Compound  Space group  Case  Method  Strong-absorption onset (α = 10 μm⁻¹) [eV]  R(589 nm) [%]  Index of refraction n for 589 nm light  k at 589 nm  Index of refraction n for 193 nm light  k at 193 nm
Ag2Li2TiS4  I-42m  uniaxial ε_[001] = +2%, ε⊥ = 0  PBE0  4.029  15.83  2.321  0.000  1.379  1.192
M'-LuTaO4  P2/c  -  PBE0  6.954  11.49  2.025  0.000  2.506  0.000
K2NaYCl6  R-3  -1.5% (0001) biaxial strain  HSE  6.965  5.684  1.626  0.000  2.000  0.000
Ga2Al2NAs3  P-4m2  +2.25% biaxial strain in the (001) plane, other dimensions held  GAM  1.536  30.61  3.281  0.765  1.338  2.526